Computed values

| compound | system | functional | remark | result |
|---|---|---|---|---|
| reaction Si(CH3)3(OC(CF3)(CHC(CF3)(O)))* → hfac* + Si(CH3)3* on Ir(111) | hfac: hexafluoroacetylacetonate | harmonic transition-state theory on r²SCAN+rVV10//rev-vdW-DF2 | the same calculation in rev-vdW-DF2 missed its lab check on barriers | log10 of the forward rate constant in s⁻¹ (200 °C) -0.8; log10 of the forward rate constant in s⁻¹ (300 °C) 1.6; log10 of the forward rate constant in s⁻¹ (400 °C) 3.2; log10 of the backward rate constant in s⁻¹ (300 °C, per site at unit coverages) 0.7; log10 of the reaction probability per collision from the gas (300 °C) 0.0 |
| Hf(NH)I2(ads) → Hf(NH)I(ads) + I(ads) on HfN(100) with mixed Hf/N termination | - | harmonic transition-state theory on optB88-vdW//rev-vdW-DF2 | the same calculation in rev-vdW-DF2 missed its lab check on barriers; the program warned about an electronic state | log10 of the forward rate constant in s⁻¹ (200 °C) 10.0; log10 of the forward rate constant in s⁻¹ (300 °C) 10.5; log10 of the forward rate constant in s⁻¹ (400 °C) 10.8; log10 of the backward rate constant in s⁻¹ (300 °C, per site at unit coverages) 9.4 |
| CH2CH* fragmentation step giving CH2* + CH* on an Al3Sc(111) slab with an Al/Sc mixed termination | - | harmonic transition-state theory on rev-vdW-DF2 | this method missed its lab check on barriers | log10 of the forward rate constant in s⁻¹ (200 °C) 3.4; log10 of the forward rate constant in s⁻¹ (300 °C) 5.1; log10 of the forward rate constant in s⁻¹ (400 °C) 6.3; log10 of the backward rate constant in s⁻¹ (300 °C, per site at unit coverages) 1.9 |
| SiHCl2* ⟶ SiCl2* + H* dissociation on the mixed Ru/Si-terminated (110) facet of RuSi (CsCl type) | - | harmonic transition-state theory on RPBE//rev-vdW-DF2 | - | log10 of the forward rate constant in s⁻¹ (200 °C) 8.9; log10 of the forward rate constant in s⁻¹ (300 °C) 9.8; log10 of the forward rate constant in s⁻¹ (400 °C) 10.4; log10 of the backward rate constant in s⁻¹ (300 °C, per site at unit coverages) 10.5 |
| NO* → N* + O* on O-precovered Mo(110) (10.7 O atoms/nm²) | supercell area of 1.12 nm² | harmonic transition-state theory on rev-vdW-DF2 | this method missed its lab check on clean surfaces' barriers; the layer rearranges into a higher form than its reference, and a lower one may exist; the layer has a lower arrangement that the search missed; the barrier may be too high, as the path starts above the reactants' lowest state; no saddle was found on the path | log10 of the forward rate constant in s⁻¹ (200 °C) 9.1; log10 of the forward rate constant in s⁻¹ (300 °C) 9.9; log10 of the forward rate constant in s⁻¹ (400 °C) 10.4; log10 of the backward rate constant in s⁻¹ (300 °C, per site at unit coverages) -17.9 |
| reaction Ni(dmap)2* → Ni(dmap)* + dmap* on Ni(111) | dmap: 1-dimethylamino-2-propoxide | harmonic transition-state theory on RPBE//rev-vdW-DF2 | DFT didn't follow the whole path; the reactant is unbound in this method, so this means little | log10 of the forward rate constant in s⁻¹ (200 °C) 4.7; log10 of the forward rate constant in s⁻¹ (300 °C) 6.2; log10 of the forward rate constant in s⁻¹ (400 °C) 7.2 |
| reaction Mo((CH3)3CN)2(N(CH3)2)(NH3)* → Mo((CH3)3CN)2(NH3)* + N(CH3)2* on Mo/N-terminated β-Mo2N(001) | - | harmonic transition-state theory on optB88-vdW//rev-vdW-DF2 | the same calculation in rev-vdW-DF2 missed its lab check on barriers; the program warned about an electronic state; the barrier may be too low, as DFT didn't follow the whole path | log10 of the forward rate constant in s⁻¹ (200 °C) 4.3; log10 of the forward rate constant in s⁻¹ (300 °C) 5.9; log10 of the forward rate constant in s⁻¹ (400 °C) 7.1; log10 of the backward rate constant in s⁻¹ (300 °C, per site at unit coverages) 4.3 |
| elementary step CHCCHCCCH* + O* → CHCCCHCC* + OH* on Ru(10-11) | - | harmonic transition-state theory on optB88-vdW//rev-vdW-DF2 | the same calculation in rev-vdW-DF2 missed its lab check on barriers | log10 of the forward rate constant in s⁻¹ (200 °C, per site at unit coverages) -2.7; log10 of the forward rate constant in s⁻¹ (300 °C, per site at unit coverages) 0.1; log10 of the forward rate constant in s⁻¹ (400 °C, per site at unit coverages) 2.1; log10 of the backward rate constant in s⁻¹ (300 °C, per site at unit coverages) 4.3 |
| conversion of surface-bound cyclo[C(C)CHCHCHCH] to cyclo[C(C)CCHCHCH] by O adatoms, with OH* as co-product, on Rh(211) | - | harmonic transition-state theory on RPBE//rev-vdW-DF2 | - | log10 of the forward rate constant in s⁻¹ (200 °C, per site at unit coverages) -4.0; log10 of the forward rate constant in s⁻¹ (300 °C, per site at unit coverages) -1.1; log10 of the forward rate constant in s⁻¹ (400 °C, per site at unit coverages) 1.0; log10 of the backward rate constant in s⁻¹ (300 °C, per site at unit coverages) 2.4 |
| splitting of surface-bound SiCl3I into adsorbed SiCl3 and one iodine adatom on the silicon-terminated (111) face of C54-structure TiSi2 precovered with 8.8 extra silicon atoms per square nanometer | supercell area of 1.36 nm² | harmonic transition-state theory on optB88-vdW//rev-vdW-DF2 | the same calculation in rev-vdW-DF2 missed its lab check on clean surfaces' barriers | log10 of the forward rate constant in s⁻¹ (200 °C) 7.9; log10 of the forward rate constant in s⁻¹ (300 °C) 8.7; log10 of the forward rate constant in s⁻¹ (400 °C) 9.3; log10 of the backward rate constant in s⁻¹ (300 °C, per site at unit coverages) 1.9; log10 of the reaction probability per collision from the gas (300 °C) -3.1 |
| SiHF3(ads) → SiHF2(ads) + F(ads) on NiSi(111) with mixed Ni/Si termination | - | harmonic transition-state theory on r²SCAN+rVV10//rev-vdW-DF2 | the same calculation in rev-vdW-DF2 missed its lab check on barriers | log10 of the forward rate constant in s⁻¹ (200 °C) 3.6; log10 of the forward rate constant in s⁻¹ (300 °C) 5.0; log10 of the forward rate constant in s⁻¹ (400 °C) 6.0; log10 of the backward rate constant in s⁻¹ (300 °C, per site at unit coverages) -3.5; log10 of the reaction probability per collision from the gas (300 °C) -7.9 |
| surface reaction SiHOCH(CH2N(CH3)2)(CH3)(ads) → SiOCH(CH2N(CH3)2)(CH3)(ads) + H(ads) on NiSi2(111) with Si termination | - | harmonic transition-state theory on optB88-vdW//rev-vdW-DF2 | the same calculation in rev-vdW-DF2 missed its lab check on barriers | log10 of the forward rate constant in s⁻¹ (200 °C) 10.7; log10 of the forward rate constant in s⁻¹ (300 °C) 11.2; log10 of the forward rate constant in s⁻¹ (400 °C) 11.5; log10 of the backward rate constant in s⁻¹ (300 °C, per site at unit coverages) 9.8 |